DFT results

[rSCAN] tetragonal HfTaB2 (P4/mmm, #123) (remark: doubtful: it includes the strain energy of another functional's geometry): formation enthalpy = -0.63 eV per atom